Calculated properties

Cu2Se4Tl2Zr (#12); r2SCAN; electric field gradient Vzz at Zr -2.68 ×10²¹ V/m²; electric field gradient asymmetry η at the zirconium nucleus 0.56; abs(CQ) for Zr 11.4 MHz; highest ν_NQR(Zr) 3.24 MHz
La2Rh4PtSn3 (P-4m2); r2SCAN; electric field gradient Vzz at La 4.21 ×10²¹ V/m²; electric field gradient asymmetry η at the lanthanum nucleus 0.18; abs(CQ) for La 20.9 MHz; highest ν_NQR(La) 4.47 MHz
CrTiO4 (P21/c); r2SCAN+U; electric field gradient Vzz at Cr -6.51 ×10²¹ V/m²; electric field gradient asymmetry η at the chromium nucleus 0.25; abs(CQ) for Cr 23.6 MHz; highest ν_NQR(Cr) 11.9 MHz; electric field gradient Vzz at Ti 3.25 ×10²¹ V/m²; electric field gradient asymmetry η at the titanium nucleus 0.31
Rh5V4Zn (#123); r2SCAN; electric field gradient Vzz at Zn -0.30 ×10²¹ V/m²; electric field gradient asymmetry η at the zinc nucleus 0.25; abs(CQ) for Zn 0.879 MHz; highest ν_NQR(Zn) 0.260 MHz
C16H24Br2O8 (#2); r2SCAN+rVV10; electric field gradient Vzz at Br 77.2 ×10²¹ V/m²; electric field gradient asymmetry η at the bromine nucleus 0.11; abs(CQ) for Br 576 MHz; highest ν_NQR(Br) 289 MHz
BMn3O5 (#55); r2SCAN+U; electric field gradient Vzz at B 2.63 ×10²¹ V/m²; electric field gradient asymmetry η at the boron nucleus 0.05; abs(CQ) for B 2.58 MHz; highest ν_NQR(B) 1.29 MHz
BiSeBr (Pnma); r2SCAN+rVV10; electric field gradient Vzz at Bi -32.7 ×10²¹ V/m²; electric field gradient asymmetry η at the bismuth nucleus 0.21; abs(CQ) for Bi 333 MHz; highest ν_NQR(Bi) 55.4 MHz; electric field gradient Vzz at Se 8.64 ×10²¹ V/m²; electric field gradient asymmetry η at the selenium nucleus 0.84
VGe2 (I4/mcm); r2SCAN; electric field gradient Vzz at V -3.66 ×10²¹ V/m²; electric field gradient asymmetry η at the vanadium nucleus 0.00; abs(CQ) for V 4.61 MHz; highest ν_NQR(V) 0.987 MHz; electric field gradient Vzz at Ge -15.2 ×10²¹ V/m²; electric field gradient asymmetry η at the germanium nucleus 0.09